Crystal  Space group  Case  Method  Remark  Formation energy [eV]
Hf1 S6 Ta1 Zr1  P312, no. 149  neutral interstitial Hf, 27-atom simulation cell, with respect to the elemental phases  HSE06+D3(BJ)  doubtful: it includes the strain energy of another functional's geometry  -2.39
ordered In0.8Al0.2P0.4As0.6  Cm, no. 8  neutral antisite Al on the P sublattice (next to 1 Al and 3 In), 30-atom simulation cell, with respect to the elemental phases  r2SCAN  doubtful  3.22
Y4In2O  I4/mmm  neutral O vacancy, 35-atom cell, from the pure elements  r2SCAN  -  6.48
Ba1 In2 Pd1 Pt1  P4/nmm, no. 129  neutral In-site vacancy (4-fold site), 30-atom simulation cell, with respect to the elemental phases  PBEsol  -  2.00